Rb₂CaPbSb₂ in Ibam
functional: r²SCAN+rVV10
number of electrons in occupied 4p states per Rb atom: 6.0
mean energy of the filled rubidium 4p states measured from the valence band edge: -12.69 eV
number of electrons in occupied 6s states per Pb atom: 1.9
mean energy of the filled lead 6s states measured from the valence band edge: -8.25 eV
number of electrons in occupied 6p states per Pb atom: 2.2
number of electrons in occupied 5s states per Sb atom: 1.7

CrPd6Au3 in P21/m
functional: DFT (r2SCAN)
number of electrons in occupied 3d states per Cr atom: 4.8
chromium 3d band centre (filled states only, Fermi level at zero): -1.74 eV
number of electrons in occupied 4d states per Pd atom: 9.4
palladium 4d band centre (filled states only, Fermi level at zero): -2.30 eV
number of electrons in occupied 5d states per Au atom: 9.7
gold 5d band centre (filled states only, Fermi level at zero): -4.01 eV

In2Ga3As3S3 in Pmm2
functional: r²SCAN+rVV10
number of electrons in occupied 5s states per In atom: 1.0
mean energy of the filled indium 5s states measured from the valence band edge: -6.19 eV
number of electrons in occupied 5p states per In atom: 1.5
number of electrons in occupied 4s states per Ga atom: 1.0
mean energy of the filled gallium 4s states measured from the valence band edge: -7.08 eV
number of electrons in occupied 4p states per Ga atom: 1.8

ZrCrB₄ in Pbam
functional: DFT (r2SCAN)
number of electrons in occupied 4d states per Zr atom: 2.9
zirconium 4d band centre (filled states only, Fermi level at zero): -4.15 eV
number of electrons in occupied 3d states per Cr atom: 5.1
chromium 3d band centre (filled states only, Fermi level at zero): -2.98 eV
number of electrons in occupied 2p states per B atom: 2.5
boron 2p band centre (filled states only, Fermi level at zero): -5.41 eV

AgCrTeO₆ in Cc
functional: DFT (r2SCAN)
number of electrons in occupied 4d states per Ag atom: 9.4
mean energy of the filled silver 4d states measured from the valence band edge: -2.68 eV
number of electrons in occupied 3d states per Cr atom: 3.9
mean energy of the filled chromium 3d states measured from the valence band edge: -2.94 eV
number of electrons in occupied 5s states per Te atom: 0.7
mean energy of the filled tellurium 5s states measured from the valence band edge: -10.03 eV

SrTaF₇ in P2₁/m
functional: DFT (r2SCAN)
number of electrons in occupied 5d states per Ta atom: 2.0
mean energy of the filled tantalum 5d states measured from the valence band edge: -3.63 eV
number of electrons in occupied 2p states per F atom: 5.6
mean energy of the filled fluorine 2p states measured from the valence band edge: -1.84 eV

K₃LaSi₂O₇ in P6₃/mmc
functional: DFT (r2SCAN)
number of electrons in occupied 3p states per Si atom: 0.9
mean energy of the filled silicon 3p states measured from the valence band edge: -3.50 eV
number of electrons in occupied 2p states per O atom: 5.1
mean energy of the filled oxygen 2p states measured from the valence band edge: -1.95 eV

Ba₂IrSbN in P4/mmm
functional: r²SCAN+rVV10
number of electrons in occupied 5p states per Sb atom: 4.4
antimony 5p band centre (filled states only, Fermi level at zero): -1.54 eV
number of electrons in occupied 2p states per N atom: 4.1
nitrogen 2p band centre (filled states only, Fermi level at zero): -4.68 eV

ZrNiIrZn in I4̄m2
functional: DFT (r2SCAN)
number of electrons in occupied 4d states per Zr atom: 3.3
zirconium 4d band centre (filled states only, Fermi level at zero): -3.02 eV
number of electrons in occupied 3d states per Ni atom: 8.9
nickel 3d band centre (filled states only, Fermi level at zero): -2.01 eV
number of electrons in occupied 5d states per Ir atom: 8.2
iridium 5d band centre (filled states only, Fermi level at zero): -2.99 eV

SrPd₂Si₂ in Fddd
functional: DFT (r2SCAN)
number of electrons in occupied 4d states per Pd atom: 9.3
palladium 4d band centre (filled states only, Fermi level at zero): -4.14 eV
number of electrons in occupied 3p states per Si atom: 3.0
silicon 3p band centre (filled states only, Fermi level at zero): -3.20 eV

Y₂Ni₁₅Ru₂ in R3̄m
functional: DFT (r2SCAN)
number of electrons in occupied 4d states per Y atom: 2.2
yttrium 4d band centre (filled states only, Fermi level at zero): -2.79 eV
number of electrons in occupied 3d states per Ni atom: 8.8
nickel 3d band centre (filled states only, Fermi level at zero): -2.18 eV
number of electrons in occupied 4d states per Ru atom: 7.4
ruthenium 4d band centre (filled states only, Fermi level at zero): -3.03 eV

Ca₂Pd₃CuSn₄ in P4̄m2
functional: DFT (r2SCAN)
number of electrons in occupied 4d states per Pd atom: 9.4
palladium 4d band centre (filled states only, Fermi level at zero): -3.45 eV
number of electrons in occupied 3d states per Cu atom: 9.8
copper 3d band centre (filled states only, Fermi level at zero): -3.14 eV
number of electrons in occupied 5s states per Sn atom: 1.5
tin 5s band centre (filled states only, Fermi level at zero): -7.61 eV

Cs₈Au₃HBr₄ in R3̄m
functional: r²SCAN+rVV10
number of electrons in occupied 4p states per Br atom: 5.8
mean energy of the filled bromine 4p states measured from the valence band edge: -2.18 eV

Sc₃MgCu₄ in R3̄m
functional: DFT (r2SCAN)
number of electrons in occupied 3d states per Sc atom: 2.0
scandium 3d band centre (filled states only, Fermi level at zero): -1.92 eV
number of electrons in occupied 3d states per Cu atom: 9.7
copper 3d band centre (filled states only, Fermi level at zero): -3.32 eV

SrCa12Zn6 in Im-3
functional: DFT (r2SCAN)
number of electrons in occupied 3d states per Zn atom: 10
zinc 3d band centre (filled states only, Fermi level at zero): -7.44 eV

Ra2ScReO6 in Fm-3m
functional: DFT (r2SCAN)
number of electrons in occupied 3d states per Sc atom: 1.3
scandium 3d band centre (filled states only, Fermi level at zero): -4.59 eV
number of electrons in occupied 5d states per Re atom: 4.4
rhenium 5d band centre (filled states only, Fermi level at zero): -4.86 eV
number of electrons in occupied 2p states per O atom: 5.1
oxygen 2p band centre (filled states only, Fermi level at zero): -4.31 eV

Rb₃Mn₂Br₅Cl₂ in I4/mmm
functional: r²SCAN+U+rVV10
number of electrons in occupied 4p states per Rb atom: 6.0
mean energy of the filled rubidium 4p states measured from the valence band edge: -9.44 eV
number of electrons in occupied 3d states per Mn atom: 5.2
mean energy of the filled manganese 3d states measured from the valence band edge: -2.87 eV
number of electrons in occupied 4p states per Br atom: 5.7
mean energy of the filled bromine 4p states measured from the valence band edge: -1.55 eV

Fe(H₂PO₄)₂·2H₂O in P2₁/c
functional: r²SCAN+U+rVV10
number of electrons in occupied 2p states per O atom: 5.0
mean energy of the filled oxygen 2p states measured from the valence band edge: -5.27 eV

FePt₆Ga in P4/mmm
functional: DFT (r2SCAN)
number of electrons in occupied 4p states per Ga atom: 2.2
gallium 4p band centre (filled states only, Fermi level at zero): -5.01 eV

FeNi₁₂Al₃ in P4/mmm
functional: DFT (r2SCAN)
number of electrons in occupied 3d states per Fe atom: 6.6
iron 3d band centre (filled states only, Fermi level at zero): -3.66 eV
number of electrons in occupied 3d states per Ni atom: 8.8
nickel 3d band centre (filled states only, Fermi level at zero): -2.17 eV
number of electrons in occupied 3p states per Al atom: 2.4
aluminum 3p band centre (filled states only, Fermi level at zero): -4.37 eV

BaTeSe in Imm2
functional: r²SCAN+rVV10
number of electrons in occupied 5p states per Ba atom: 6.0
barium 5p band centre (filled states only, Fermi level at zero): -13.48 eV
number of electrons in occupied 5s states per Te atom: 1.9
tellurium 5s band centre (filled states only, Fermi level at zero): -10.81 eV
number of electrons in occupied 5p states per Te atom: 4.5
tellurium 5p band centre (filled states only, Fermi level at zero): -2.45 eV

Y₂In₃Ge in Pmm2
functional: DFT (r2SCAN)
number of electrons in occupied 4d states per Y atom: 2.1
yttrium 4d band centre (filled states only, Fermi level at zero): -2.06 eV
number of electrons in occupied 5s states per In atom: 1.0
indium 5s band centre (filled states only, Fermi level at zero): -6.61 eV
number of electrons in occupied 5p states per In atom: 2.2
indium 5p band centre (filled states only, Fermi level at zero): -3.19 eV

C₁₀H₈I₂N₂Zn in C2/c
functional: r²SCAN+rVV10
number of electrons in occupied 2p states per N atom: 3.7
mean energy of the filled nitrogen 2p states measured from the valence band edge: -4.94 eV
number of electrons in occupied 1s states per H atom: 0.7
mean energy of the filled hydrogen 1s states measured from the valence band edge: -6.14 eV
number of electrons in occupied 3d states per Zn atom: 10
mean energy of the filled zinc 3d states measured from the valence band edge: -5.40 eV

Cs2RbK2ReO6 in C2/m
functional: DFT (r2SCAN)
number of electrons in occupied 5d states per Re atom: 3.8
mean energy of the filled rhenium 5d states measured from the valence band edge: -4.13 eV
number of electrons in occupied 2p states per O atom: 5.0
mean energy of the filled oxygen 2p states measured from the valence band edge: -1.57 eV

IrNb3(PO4)6 in R3
functional: DFT (r2SCAN)
number of electrons in occupied 2p states per O atom: 5.0
mean energy of the filled oxygen 2p states measured from the valence band edge: -5.16 eV

K₂CeO₃ in C2/m
functional: DFT (r2SCAN)
number of electrons in occupied 2p states per O atom: 4.9
mean energy of the filled oxygen 2p states measured from the valence band edge: -0.92 eV

La₈PdAl₂ in C2/m
functional: DFT (r2SCAN)
number of electrons in occupied 3p states per Al atom: 2.1
aluminum 3p band centre (filled states only, Fermi level at zero): -1.37 eV

KEu(SO₄)F in P1̄
functional: DFT (r2SCAN)
number of electrons in occupied 3p states per S atom: 1.2
mean energy of the filled sulfur 3p states measured from the valence band edge: -10.86 eV
number of electrons in occupied 2p states per O atom: 4.7
mean energy of the filled oxygen 2p states measured from the valence band edge: -7.35 eV
number of electrons in occupied 2p states per F atom: 5.6
mean energy of the filled fluorine 2p states measured from the valence band edge: -6.76 eV

Sc₆Ir₅Sn in Immm
functional: DFT (r2SCAN)
number of electrons in occupied 5p states per Sn atom: 3.1
tin 5p band centre (filled states only, Fermi level at zero): -3.58 eV

Sc₂SiSe in R3̄m
functional: DFT (r2SCAN)
number of electrons in occupied 3d states per Sc atom: 1.8
scandium 3d band centre (filled states only, Fermi level at zero): -2.31 eV
number of electrons in occupied 3p states per Si atom: 3.4
silicon 3p band centre (filled states only, Fermi level at zero): -1.65 eV
number of electrons in occupied 4p states per Se atom: 4.8
selenium 4p band centre (filled states only, Fermi level at zero): -4.14 eV

C₉H₁₀O₄ in P1
functional: r²SCAN+rVV10
number of electrons in occupied 2p states per C atom: 2.7
mean energy of the filled carbon 2p states measured from the valence band edge: -5.22 eV
number of electrons in occupied 1s states per H atom: 0.6
mean energy of the filled hydrogen 1s states measured from the valence band edge: -6.02 eV
number of electrons in occupied 2p states per O atom: 4.6
mean energy of the filled oxygen 2p states measured from the valence band edge: -4.48 eV

C8H7BF4O2Si in P-1
functional: r²SCAN+rVV10
number of electrons in occupied 2p states per C atom: 2.8
mean energy of the filled carbon 2p states measured from the valence band edge: -4.56 eV
number of electrons in occupied 2p states per O atom: 4.9
mean energy of the filled oxygen 2p states measured from the valence band edge: -4.27 eV
number of electrons in occupied 2p states per F atom: 5.2
mean energy of the filled fluorine 2p states measured from the valence band edge: -6.09 eV